Calculations on NbLiTeO6 [R3] with PET-OMat-S (machine-learned potential) yield a bulk elastic modulus of 112 GPa.
Calculations on ScGaAg2S4 [I-4] with GGA-PBEsol yield a lowest ω_opt(Γ) (< 0 if imaginary) of 30.34 1/cm, an ε∞ (isotropic average) of 7.141 and an orientationally averaged refractive index in the long-wavelength limit of 2.672.
Calculations on ZrPtPdIn [Imm2] with DFT-LDA yield a computed energy band gap of 0.00 eV.
Calculations on Rb2AuBi [Cmcm] with MACE-MPA-0 (machine-learned potential) yield a GH of 5.35 GPa, a Young's modulus (Voigt–Reuss–Hill average) of 14.38 GPa, a νH of 0.343, a longitudinal sound speed in the polycrystalline material of 1.954 km s⁻¹, a transverse sound velocity vt of the polycrystalline aggregate of 0.955 km s⁻¹ and an elastic Debye temperature θD of 92.76 K.
Calculations on Sc3Se2O2 [C2/m] with r2SCAN meta-GGA yield a mean density of states in a window of roughly ±0.2 eV centred on EF of 0.291 states/eV per atom.
With PBEsol+SOC, we obtain for Ag8CuCo [Cmmm] (remark: not the ground state) a mean density of states in a window of roughly ±0.2 eV centred on EF of 0.550 states/eV per atom, a largest local magnetic moment (spin contribution) of 1.577 μ_B and a max. abs. orbital moment on a single atom of 0.180 μ_B.
Calculations on In2SeS [P3m1] with HSE06+D3 yield a computed minimum vertical band gap of 1.503 eV.
With r2SCAN meta-GGA, we obtain for PbSnGe10 [Cm] a volume per atom of 25.3 Å³/atom.
Calculations on IrNbP [P-62m] with vdW-DF3-opt1 yield a formation energy per atom of -0.77 eV atom⁻¹.
Calculations on Pt5Ta [Cmmm] (at 4 GPa) with r2SCAN meta-GGA yield a d_max from Ta to its first coordination shell of 2.794 Å and a change in cell volume of -1.427 %.
Calculations on BiFrF6 [R-3] with r2SCAN+SOC yield a conduction-band effective mass of 1.07 m0.
With DFT-LDA, we obtain for InScY2N4 [P4/mmm] a second-order elastic constant C44 of 129.2 GPa, a νH of 0.221, a longitudinal sound speed in the polycrystalline material of 7.650 km s⁻¹, a transverse sound velocity vt of the polycrystalline aggregate of 4.576 km s⁻¹ and an elastic Debye temperature θD of 641.0 K.
Calculations on eta-Ti3N2 [R-3m] (at 5 GPa) with mBEEF yield a mean density of states in a window of roughly ±0.2 eV centred on EF of 0.351 states/eV per atom.
With GGA-PBEsol, we obtain for TiGe3N4O2 [P1] a transverse sound velocity vt of the polycrystalline aggregate of 3.430 km s⁻¹ and an elastic Debye temperature θD of 462.8 K.
Calculations on HgBa2O2Cl2 [C2/m] with GGA-PBEsol yield a volume per atom of 24.0 Å³/atom.
Calculations on AlTiN2 [I4_1/amd] with PET-OMat-S (machine-learned potential) yield a formation energy per atom of -1.39 eV atom⁻¹.